Computed values

Task: estimate the DFT-r2SCAN result for Li2 Mg1 O4 Ti1 (Pc).
Answer: hydrostatic piezoelectric coefficient 9.7 pC/N, largest piezoelectric shear coefficient 35.5 pC/N and largest coupling of a shear thickness vibration 28.5 %

Q: What does DFT-r2SCAN give for Zn2SiO4 (Pc)?
A: The hydrostatic piezoelectric coefficient is 1.2 pC/N, the largest piezoelectric shear coefficient is 13.9 pC/N and the largest coupling of a shear thickness vibration is 8.5 %.

Q: What does DFT-r2SCAN give for Ba1 Cd1 Ga1 Na1 S4 (I-4)?
A: The hydrostatic piezoelectric coefficient is 0.0 pC/N, the largest piezoelectric shear coefficient is 46.3 pC/N and the largest coupling of a shear thickness vibration is 10.0 %.

Q: What does DFT-r2SCAN give for Al13 Cu3 H10 O26 (R-3m)?
A: The hydrostatic piezoelectric coefficient is 28.9 pC/N, the least principal strain coefficient in a field along the polar axis is 2.6 pC/N, the largest piezoelectric shear coefficient is 16.3 pC/N and the largest coupling of a shear thickness vibration is 15.1 %.

Task: estimate the DFT-r2SCAN result for Ho1 Li1 Mg1 N4 W1 (I-4).
Answer: hydrostatic piezoelectric coefficient 0.0 pC/N, largest piezoelectric shear coefficient 27.1 pC/N and largest coupling of a shear thickness vibration 7.5 %

Task: estimate the DFT-r2SCAN result for sodium ditungstate (Na2W2O7) (Ima2).
Answer: hydrostatic piezoelectric coefficient 8.6 pC/N, least principal strain coefficient in a field along the polar axis -11.7 pC/N, largest piezoelectric shear coefficient 95.8 pC/N and largest coupling of a shear thickness vibration 52.3 %

Q: What does DFT-r2SCAN give for MgGaTiN3 (Cc)?
A: The hydrostatic piezoelectric coefficient is 2.7 pC/N, the largest piezoelectric shear coefficient is 14.2 pC/N and the largest coupling of a shear thickness vibration is 9.5 %.

Q: What does DFT-r2SCAN give for Ba2Zn5O7 (Pmn21)?
A: The hydrostatic piezoelectric coefficient is 38.2 pC/N, the least principal strain coefficient in a field along the polar axis is -28.6 pC/N, the largest piezoelectric shear coefficient is 84.6 pC/N and the largest coupling of a shear thickness vibration is 49.7 %.

Q: What does DFT-r2SCAN give for silicon dioxide (SiO2) (I-43m)?
A: The hydrostatic piezoelectric coefficient is 0.0 pC/N, the largest piezoelectric shear coefficient is 4.9 pC/N and the largest coupling of a shear thickness vibration is 1.7 %.

Q: What does DFT-r2SCAN give for Al1 N2 Sc1 (Pna2_1)?
A: The hydrostatic piezoelectric coefficient is 14.2 pC/N, the least principal strain coefficient in a field along the polar axis is -19.5 pC/N, the largest piezoelectric shear coefficient is 51.8 pC/N and the largest coupling of a shear thickness vibration is 40.6 %.

Q: What does DFT-r2SCAN give for BN (F-43m)?
A: The hydrostatic piezoelectric coefficient is 0.0 pC/N, the largest piezoelectric shear coefficient is 2.1 pC/N, the largest coupling of a shear thickness vibration is 3.1 % and the sensing figure of a clamped film is 15.7 GV/m.

Task: estimate the DFT-r2SCAN result for RbNbO3 (P4mm).
Answer: hydrostatic piezoelectric coefficient 21.1 pC/N, least principal strain coefficient in a field along the polar axis -6.2 pC/N, largest piezoelectric shear coefficient 39.4 pC/N and largest coupling of a shear thickness vibration 12.6 %

Q: What does DFT-r2SCAN give for Ba1 Ga2 S6 Si1 (P1)?
A: The hydrostatic piezoelectric coefficient is 6.4 pC/N, the largest piezoelectric shear coefficient is 23.6 pC/N and the largest coupling of a shear thickness vibration is 4.4 %.

Task: estimate the DFT-r2SCAN result for Ca1 Cd2 Mg1 O4 (Pmn2_1).
Answer: hydrostatic piezoelectric coefficient 16.9 pC/N, least principal strain coefficient in a field along the polar axis -37.0 pC/N, largest piezoelectric shear coefficient 95.2 pC/N and largest coupling of a shear thickness vibration 52.5 %

Task: estimate the DFT-r2SCAN result for As2 Ca1 Si1 (Pna2_1).
Answer: hydrostatic piezoelectric coefficient 4.3 pC/N, least principal strain coefficient in a field along the polar axis -2.1 pC/N, largest piezoelectric shear coefficient 10.8 pC/N and largest coupling of a shear thickness vibration 1.3 %

Q: What does DFT-r2SCAN give for Al1 C1 Sc1 Te1 (Pna2_1)?
A: The hydrostatic piezoelectric coefficient is 8.7 pC/N, the least principal strain coefficient in a field along the polar axis is -9.0 pC/N, the largest piezoelectric shear coefficient is 20.1 pC/N and the largest coupling of a shear thickness vibration is 3.1 %.